First-principles data

crystal & system & functional & vertical displacement of SiI at 8.33 fs [Å] & vertical displacement of SiI at 16.8 fs [Å] & vertical displacement of SiI at 25.36 fs [Å] & vertical displacement of SiI at 34.02 fs [Å] & vertical displacement of SiI at 42.8 fs [Å] & vertical displacement of SiI at 51.72 fs [Å] \\
\hline
I-substituted H:Si(100)-(2×1) (0.8 I/nm² replacing H, originally one H per dimer atom) & recoil ejection of SiI from the surface, single trajectory, recoil energy 33.0 eV, whole SiI group kicked along the outward surface normal, 3 Si–Si bonds to the surface, group's Si atom 2.29 Å below the topmost atom, 1.18 nm² cell, 0 K & r²SCAN molecular dynamics & 0.530 & 1.06 & 1.57 & 2.07 & 2.57 & 3.07 \\